Calculated properties

## (110) Heusler ScPd2Ga surface, 15.6 Å film
HSE results
remark: doubtful: it includes the strain energy of another functional's geometry
E_surf: 1.3 J/m2

## (100) ordered Ga0.8Al0.2As surface in Imm2, 6.0 Å film
optB88-vdW results
remark: doubtful: it includes the strain energy of another functional's geometry
E_surf: 0.8 J/m2

## HfZrCoSi2 in C2/m, (010) surface, 7.7 Å film
HSE results
remark: doubtful: it includes the strain energy of another functional's geometry
E_surf: 2.7 J/m2

## (010) HfNbNiSi2 surface in C2/m, 7.6 Å film
N12 results
remark: doubtful: it includes the strain energy of another functional's geometry
E_surf: 2.9 J/m2

## Rh2Ni3 in R-3m, (10-11) surface, 4.5 Å film
r²SCAN results
remark: doubtful
E_surf: 2.4 J/m2

## (110) Cu2HfS3 surface in C2/m, 3.6 Å film
SOGGA results
remark: doubtful: it includes the strain energy of another functional's geometry
E_surf: 0.5 J/m2

## (110) V5RhPt4 surface in P4/mmm, 7.6 Å film
PET-OMat-S (machine-learned potential) results
E_surf: 2.6 J/m2

## (100) YAgSi surface in Pnma, 14.1 Å film
HSE results
remark: doubtful: it includes the strain energy of another functional's geometry
E_surf: 1.5 J/m2

## (100) orthorhombic LuFeO3 surface in Pnma, 8.3 Å film
r2SCAN+rVV10 results
remark: doubtful: it includes the strain energy of another functional's geometry
E_surf: 1.6 J/m2

## RbCrF6 in R-3, (11-20) surface, 3.8 Å film
rMS-RPBEl results
remark: doubtful: it includes the strain energy of another functional's geometry
E_surf: 0.0 J/m2

## (100) WFe2Ni surface in I-4m2, 5.4 Å film
SOGGA results
remark: doubtful: it includes the strain energy of another functional's geometry
E_surf: 3.5 J/m2

## (110) Bi2Pd surface in Fm-3m, 7.2 Å film
LDA results
remark: doubtful: it includes the strain energy of another functional's geometry
E_surf: 0.8 J/m2

## (10-10) MgScGa surface in P-62m, 12.0 Å film
r²SCAN results
E_surf: 1.5 J/m2

## (10-10) NbMoCo4 surface in P-3m1, 4.0 Å film
HSE results
remark: doubtful: it includes the strain energy of another functional's geometry
E_surf: 2.5 J/m2

## CaCu4Zn4 in I4/m, (101) surface, 15.1 Å film
PET-MAD-S 1.6 (machine-learned potential) results
E_surf: 1.3 J/m2

## (110) Rh3Cu7 surface in C2/m, 3.5 Å film
WC results
remark: doubtful: it includes the strain energy of another functional's geometry
E_surf: 2.5 J/m2

## (10-10) ScRu3Sn2 surface in P-3m1, 11.7 Å film
HSE results
remark: doubtful: it includes the strain energy of another functional's geometry
E_surf: 2.3 J/m2

## (010) TaRuSi surface in P21/m, 5.6 Å film
MACE-MPA-0 (machine-learned potential) results
E_surf: 2.7 J/m2

## (110) Ti2WAl surface in Fm-3m, 4.5 Å film
r²SCAN results
E_surf: 2.4 J/m2

## (0001) Ba3Sr3Ca surface in P63/m, 6.9 Å film
PET-OMat-S (machine-learned potential) results
E_surf: 0.2 J/m2

## (110) RbCl2F surface in P4/mmm, 8.4 Å film
r²SCAN results
E_surf: 0.1 J/m2

## (101) ScV2 surface in I4/mmm, 9.0 Å film
HSE results
remark: doubtful: it includes the strain energy of another functional's geometry
E_surf: 2.1 J/m2

## (11-20) CsCrTe2 surface in R-3m, 8.3 Å film
HSEsol results
remark: doubtful: it includes the strain energy of another functional's geometry
E_surf: 0.4 J/m2

## (110) vacancy-ordered double perovskite rubidium hexabromopalladate surface, 10.9 Å film
r²SCAN results
E_surf: 0.1 J/m2